Calculated properties

crystal, space group, functional, remark, threshold energy for direct absorption of 1 per micrometer [eV], calculated excess of the optical onset over the energy gap [eV], threshold energy for direct absorption of 10 per micrometer [eV], optical absorption coefficient for vertical transitions at a wavelength of 589 nm [per μm], η_max of an ideal 0.5 μm thick solar cell (direct transitions only) [%]
K2U3O14Te2, "P-1, no. 2", r²SCAN shifted to the HSE06 gap+SOC, -, 3.71, 0.19, 4.21, 0.00, 0.6
Gd2NF3, Ibam, r²SCAN shifted to the HSE06 gap, -, 4.66, 0.62, 4.83, 0.00, 0.0
NaBiCd2F8, I4/mmm, r²SCAN shifted to the HSE06 gap+SOC, -, 5.76, 0.47, 5.87, 0.00, 0.0
MoTl2F5, "C2/c, no. 15", r²SCAN+U shifted to the HSE06 gap, -, 3.46, 0.50, 4.99, 0.00, 1.8
CsMoO2Cl3, Imma, r²SCAN+rVV10 shifted to the HSE06 gap, -, 3.46, 0.59, 3.55, 0.00, 1.5
Cu2BiKCl6, "R-3, no. 148", r²SCAN+rVV10 shifted to the HSE06 gap, -, 3.53, 0.10, 3.81, 0.00, 1.1
hexagonal lanthanum oxysulphide, -, r²SCAN shifted to the HSE06 gap, -, 4.63, 0.52, 4.87, 0.00, 0.0
C9H11NOS, "P-1, no. 2", r²SCAN+rVV10 shifted to the HSE06 gap, -, 3.99, 0.05, 3.99, 0.00, 0.0
C14H17BrN2, P21, r²SCAN+rVV10 shifted to the HSE06 gap, -, 4.96, 0.21, 5.20, 0.00, 0.0
RuBa2F8, "C2/m, no. 12", r²SCAN shifted to the HSE06 gap, -, 4.16, 1.31, 6.47, 0.00, 0.1
Fe2Ba2OSe2F2, "I4/mmm, no. 139", r²SCAN shifted to the HSE06 gap, -, 3.32, 0.23, 3.38, 0.00, 1.8
ZnMnO3, Pnma, r²SCAN+U shifted to the HSE06 gap, -, 3.33, 0.34, 3.44, 0.00, 2.3
Na3TmCl6, R-3, r²SCAN+rVV10 shifted to the HSE06 gap, 4f levels left out, 7.00, 0.00, 7.04, 0.00, 0.0
Ca2Rb3H4F3, "Immm, no. 71", r²SCAN shifted to the HSE06 gap, -, 5.00, 0.06, 5.15, 0.00, 0.0
Na2Ba3C4N8, "P2_1/c, no. 14", r²SCAN shifted to the HSE06 gap, -, 5.01, 0.44, 5.13, 0.00, 0.0
GaFeZnO4, "Imma, no. 74", r²SCAN+U shifted to the HSE06 gap, -, 3.71, 0.66, 4.56, 0.00, 0.7
NbPr3O4Cl6, "P6_3/m, no. 176", r²SCAN shifted to the HSE06 gap, 4f levels left out, 4.81, 0.32, 5.27, 0.00, 0.0
NpNa2KO4, "Fmmm, no. 69", r²SCAN shifted to the HSE06 gap, -, 3.32, 0.01, 3.33, 0.00, 2.1
KNa2ZrF8, P2/m, r²SCAN shifted to the HSE06 gap, -, 4.24, 0.00, 4.26, 0.00, 0.0
AcBS3, "Pna2_1, no. 33", r²SCAN shifted to the HSE06 gap, -, 3.79, 0.05, 4.17, 0.00, 0.3
C11H10Br2O2, "P-1, no. 2", r²SCAN+rVV10 shifted to the HSE06 gap, -, 4.93, 0.00, 4.97, 0.00, 0.0
ZnRbPS4, "P2_1/m, no. 11", r²SCAN+rVV10 shifted to the HSE06 gap, -, 3.88, 0.68, 4.79, 0.00, 0.4
KSrAsCl6, P312, r²SCAN+rVV10 shifted to the HSE06 gap, -, 4.53, 0.08, 4.59, 0.00, 0.0
Cu2AgRbBr4, "I222, no. 23", r²SCAN+rVV10 shifted to the HSE06 gap, -, 4.09, 0.99, 4.53, 0.00, 0.0
C16H14Cl2CuN4S2, "P2_1/c, no. 14", r²SCAN+rVV10 shifted to the HSE06 gap, -, 3.39, 0.34, 4.54, 0.00, 2.0
Rb2Cs3Br5, "C2/m, no. 12", r²SCAN+rVV10 shifted to the HSE06 gap, -, 5.55, 0.02, 6.24, 0.00, 0.0
EuB2F8, "C2/m, no. 12", r²SCAN shifted to the HSE06 gap, -, 5.04, 0.29, 5.94, 0.00, 0.0
TaPa2Na3N6, "C2/m, no. 12", r²SCAN shifted to the HSE06 gap, -, 3.07, 0.44, 3.38, 0.00, 3.4
C9H7NO4Zn, "C2/c, no. 15", r²SCAN+rVV10 shifted to the HSE06 gap, -, 4.76, 0.07, 4.80, 0.00, 0.0
Li5BS4, "Pmmn, no. 59", r²SCAN shifted to the HSE06 gap, -, 4.67, 0.37, 5.18, 0.00, 0.0
LiNaGeF6, "P312, no. 149", r²SCAN shifted to the HSE06 gap, -, 9.14, 0.26, 9.52, 0.00, 0.0
tellurium(IV) fluoride, "P2_12_12_1, no. 19", r²SCAN+rVV10 shifted to the HSE06 gap, -, 5.88, 0.01, 6.08, 0.00, 0.0